{"formula": "Hf3Si", "sg": "Pm-3m", "xc": "r2SCAN+SOC", "remark": "doubtful: it includes the strain energy of another functional's geometry", "heat of formation [eV atom⁻¹]": -0.28}
{"formula": "tetragonal Sc4SrZn5", "sg": "No. 123", "xc": "vdW-DF3-opt1", "remark": "doubtful: it includes the strain energy of another functional's geometry", "heat of formation [eV atom⁻¹]": -0.34}
{"formula": "monoclinic Al5Ni2Ru3", "sg": "No. 10", "xc": "LDA", "remark": "doubtful: it includes the strain energy of another functional's geometry", "heat of formation [eV atom⁻¹]": -0.71}
{"formula": "monoclinic Al2AuPt", "sg": "No. 14", "xc": "HSE06", "heat of formation [eV atom⁻¹]": -0.79}
{"formula": "rhombohedral C4Hf2TiW", "sg": "No. 160", "xc": "r2SCAN+SOC", "remark": "doubtful: it includes the strain energy of another functional's geometry", "heat of formation [eV atom⁻¹]": -0.81}
{"formula": "orthorhombic CdMgSTe", "sg": "No. 26", "xc": "r2SCAN", "heat of formation [eV atom⁻¹]": -1.00}
{"formula": "monoclinic AsP", "sg": "No. 12", "case": "two-dimensional structure, 1 ML", "xc": "HSE06+D3(BJ)", "remark": "doubtful: it includes the strain energy of another functional's geometry", "heat of formation [eV atom⁻¹]": 0.28}
{"formula": "tetragonal AgAs5Ba8", "sg": "No. 82", "xc": "r2SCAN+D3(BJ)", "remark": "doubtful: it includes the strain energy of another functional's geometry", "heat of formation [eV atom⁻¹]": -1.24}
{"formula": "Ti2TaMoPt4Al8", "sg": "Fmm2", "xc": "PBEsol", "heat of formation [eV atom⁻¹]": -0.46}
{"formula": "rhombohedral CrSb3Se8", "sg": "No. 166", "xc": "mBEEF", "remark": "doubtful: it includes the strain energy of another functional's geometry", "heat of formation [eV atom⁻¹]": -0.24}
{"formula": "tetragonal AlPo2Tl", "sg": "No. 140", "xc": "LDA", "remark": "doubtful: it includes the strain energy of another functional's geometry", "heat of formation [eV atom⁻¹]": -0.20}
{"formula": "tetragonal Br5Cs2In", "sg": "No. 123", "xc": "r2SCAN", "heat of formation [eV atom⁻¹]": -1.70}
{"formula": "Ge4N4SO", "sg": "Cm", "xc": "optB88-vdW", "remark": "doubtful: it includes the strain energy of another functional's geometry", "heat of formation [eV atom⁻¹]": -0.38}
{"formula": "orthorhombic AlIn2P3", "sg": "No. 36", "xc": "r2SCAN+SOC", "remark": "doubtful: it includes the strain energy of another functional's geometry", "heat of formation [eV atom⁻¹]": -0.48}
{"formula": "orthorhombic Au4BiK8P2Sb", "sg": "No. 44", "xc": "MACE-MPA-0 (machine-learned potential)", "heat of formation [eV atom⁻¹]": -0.48}
{"formula": "cubic Ni4TaZr", "sg": "No. 216", "xc": "RPA@PBEsol", "remark": "doubtful: it includes the strain energy of another functional's geometry", "heat of formation [eV atom⁻¹]": -0.27}